First-principles data

## SiF2-Si bond hydrolysis on model Si(100) (edge of a Si10 cage, H caps, water as reactant and solvent), neat H₂O, associative path, 3 added explicit H₂O
r2SCAN-D4/SMD//B3LYP-D4 results
remark: this method missed its lab check
relative Gibbs energy of the pre-reactive complex (25 °C, separated reactants as zero): 27.0 kJ/mol
relative Gibbs energy of TS1 (Si-O bond forming and H transfer, 25 °C, separated reactants taken as zero): 38.2 kJ/mol
G_rel of the 1st intermediate (adduct, T = 25 °C, referenced to separated reactants): 24.3 kJ/mol
Gibbs energy change from the separated reactants to transition state 2 (Si–Si bond scission) at 25 °C: 53.3 kJ/mol
relative free energy of the bond-cleaved second intermediate bearing a new group on its center (25 °C, sum of isolated reactants set to zero): 38.0 kJ/mol
free energy at 25 °C of the third activated complex (2 hydrogen transfers) with the separated reactants taken as zero: 36.1 kJ/mol

## Cl in bcc Mo (at the Σ13 (510)[001] STGB), occupying Mo lattice sites, 3.95 solutes per nm²
r2SCAN + Landauer transport results
remark: this method missed its lab check on pure metals' clean boundaries; may not be converged
solute-induced increase in specific grain boundary resistance: 0.671 fΩ m²
RA: 1.26 fΩ m²
electron reflection coefficient R (mean): 60.9 %
areal Landauer conductance: 0.4832 ×10¹⁵ S/m²

## hydroxylated m-ZrO2(-111) with 4.5 bridging OH/nm², reaction Ru(dmbd)(CO)3 → Ru(dmbd)(CO)2* + CO (Ru(dmbd)(CO)3 = tricarbonyl(2,3-dimethylbutadiene)ruthenium), 1.33 nm² supercell
rev-vdW-DF2//r2SCAN+rVV10 results
remark: r2SCAN+rVV10 missed its lab check on barriers
activation barrier relative to the adsorbed state: 1.44 eV
transition-state energy relative to the separated reactants: 0.71 eV

## the transition state in the aqueous cleavage of the Ge-Si bond of GeH2(SiH3)-SiH3 (a cluster model of SiGe) by HF2⁻ with NH4⁺, 3 further explicit waters, etchant at 1 mol/L, its parts already together, direct path with no adduct; at this point: Ge-F forms, Ge-Si breaks and H transfer
B3LYP-D4/C-PCM results
Ge(central)–Si(leaving) bond length: 3.210 angstrom
magnitude of the unstable-mode frequency: 147 cm-1
forming Ge–F bond distance: 1.885 angstrom
angle θ between the incipient bond and the bond to the leaving group (LG): 163 degrees

## monoclinic hafnium oxide in P2_1/c, Ni atom occupying a Hf lattice site (NiHf), charge -2, spin 1, about C1 symmetry, nucleus: O with 1 Ni at 1.97 Å and 2 Hf at 1.97 to 2.06 Å, 1.97 Å from the atom with the most spin
DD-PBE0 on HSE06 geometries results
¹⁷O isotropic hyperfine coupling constant: -24.5 MHz
uniaxial hyperfine constant b of the oxygen-17 nucleus (A∥ = a + 2b): -5.16 MHz
¹⁷O CQ: -1.11 MHz
∫(ρ↑ − ρ↓) dV over the atom's Voronoi cell: 0.050 electrons

## HfF4(100) with one added HfF4 unit, reaction Hf* + 4 F* + 2 Sn(acac)2(g) → HfF2(acac)2(g) + 2 SnF(acac)(g) at the added Hf atom (originally bonded to 6 F), 1.52 nm² cell
r2SCAN+rVV10 results
remark: this method missed its lab check on which materials etch
energy change of the overall reaction per etched atom: 1.08 eV

## P42/nmc tetragonal Hf0.5Zr0.5O2 containing 6.25% germanium on the metal sites, lattice-matched to the polar phase's (111) plane under -1% biaxial strain, own minimum-energy orientation, cation disorder from a single Hf15Zr15Ge2O64 SQS
r2SCAN+rVV10 results
remark: this method missed its lab check; the tetragonal cell is distorted, and is tetragonal only on average
mean static dielectric constant at fixed strain: 33.8
out-of-plane static permittivity at fixed strain, fourfold axis about 55° from the film normal: 33.3
ε_min^S (static, smallest principal value): 19.0
intermediate principal static κ at fixed strain: 33.5
greatest principal value of the static relative permittivity tensor at zero strain change: 49.0

## PH2(SH)⁺ → PH(SH)⁺ + H (gas phase)
ωB97M-V//ωB97X-D3(BJ) results
remark: not checked against measurements
energy change on dissociation at 0 K: 2.17 eV